* substitutional nitrogen (N_O) near the interface in an amorphous Al$_{2}$O$_{3}$-on-In$_{3}$GaZn$_{2}$O$_{8}$ stack, both layers amorphous, 0.1 Å into the amorphous In3GaZn2O8 from interface 1, at a site bonded to 1 Al + 1 Ga + 1 In: r2SCAN (remark: one site in one model; the glass itself may hold the carrier; includes a wider rearrangement of the stack; an unsure charge correction; its depth differs with its charge; the same calculation in HSE06 missed its lab check) defect level (+3/-1) above E$_{V}$ of a-In$_{3}$GaZn$_{2}$O$_{8}$ 1.07 eV
* Si(NHSiH$_{3}$)$_{3}$-NH$_{2}$ + 2 HF reaction in water (Si–N cleavage, silicon nitride cluster model), 3 further explicit waters, etchant at 1 mol/L, its parts already together, associative path: ωB97M-V/SMD//B3LYP-D4 (remark: this method missed its lab check) ΔG(separated reactants → intermediate adduct) at 25 °C -44.2 kJ mol⁻¹
* HCl-assisted H$_{2}$O$_{2}$ oxidation of the Si–H bond in SiH$_{2}$(SiH$_{3}$)-H in water (Si cluster model), 3 further explicit waters, etchant at 1 mol/L, its parts already together, one-step oxidation: LC-ωPBE-D3(BJ)/SMD//B3LYP-D4 (remark: this method missed its lab check) Gibbs free energy of association of the separated reactants into the reactant complex at 25 °C 29.2 kJ mol⁻¹, activation Gibbs energy ΔG‡ with respect to separated reactants, Si–O and H–O bonds forming, Si–H and O–O bonds breaking, H transfer, 25 °C 166.5 kJ mol⁻¹, ΔG$_{PC}$ relative to isolated reactants (T = 25 °C) -404.5 kJ mol⁻¹
* (2×1)-reconstructed Si$_{0.5}$Ge$_{0.5}$(100) surface with every dimer atom capped by a single Cl, after adsorbing 13.1 × 10¹⁴ O atoms/cm², removal of one surface atom as SiCl(g), 1.23 nm² cell: r²SCAN+rVV10 (remark: not checked against measurements; a rebuilt layer, which a real surface needn't reach; an upper bound; one random arrangement of the alloy) energy cost of removal at the easiest site found, with any ligands abstracted from the surface 6.51 eV
* non-crystalline Ga$_{2}$O$_{3}$, O atom (of a hydroxyl; neighbours Ga at 1.85 Å (which has 4 O), Ga at 1.93 Å (5 O); H at 1.021 Å; 1.02 Å from the defect) at interstitial H (charge +1; as a hydroxyl; nearest metals Ga at 2.3 Å, Ga at 2.3 Å, Ga at 2.5 Å, Ga at 2.5 Å and Ga at 3.1 Å): r²SCAN ΔSCF (remark: a learned potential made the glass; without the cell's charged background, about 0.2 eV higher per unit of positive charge) ΔE$_{B}$(O 1s) with respect to the pristine-film O average 0.77 eV
* HfZrO$_{4}$ (HZO) (Pc, #7), lanthanum at the zirconium position paired with a vacancy on the oxygen sublattice (La$_\text{Zr}$–V$_\text{O}$), polar orthorhombic phase, Hf and Zr in alternate (001) planes, charge -3, on the O site with 2 Zr at 2.04 to 2.16 Å and 1 Hf at 2.13 Å, atom: Zr with 6 O at 2.11 to 2.35 Å, 2.1 Å from the defect: HSE06 ΔSCF on r²SCAN geometries (remark: such values missed their lab check, which had only other elements) E$_{B}$(Zr 3d) − E$_{B}$(Zr 3d, perfect crystal) -2.98 eV
* amorphous oxide of In and Zn in the atomic ratio 1:3, Zn atom (bonded to 4 O; 3.51 Å from the defect) at an O vacancy (charge +2; the missing O was bonded to 4 Zn; nearest metals Zn at 2.2 Å, Zn at 2.4 Å, Zn at 2.5 Å, Zn at 2.8 Å and Zn at 3.5 Å): LAK on r²SCAN geometries (remark: such values missed their lab check; a learned potential made the glass) electric quadrupole interaction constant C_Q(⁶⁷Zn) -15.5 MHz
* c-silicon, substitutional gold paired with an interstitial chromium atom (Au$_\text{Si}$–Cr$_\text{i}$), in its lowest form at each charge: HSE06 relaxation volume in charge state -1 with the Fermi level at the valence band maximum 10.6 Å³, relaxation volume of the defect with charge -1, electron chemical potential at the CBM 13.5 Å³, lowest (most negative or least positive) strain derivative of the formation energy among defect orientations, (001) biaxial tension, charge state -1, Fermi level at the valence band maximum -129 meV/%, largest (most positive) strain derivative of the formation energy among defect orientations, (001) biaxial tension, charge state -1, Fermi level at the valence band maximum -58 meV/%, lowest slope of formation energy vs. tensile strain among defect orientations, uniaxial stress along [110], charge -1, Fermi level at the valence band maximum -64 meV/%, formation energy change per unit tensile strain under [110] uniaxial stress, highest value over orientations, q = -1, E$_{F}$ at the valence band maximum 0 meV/%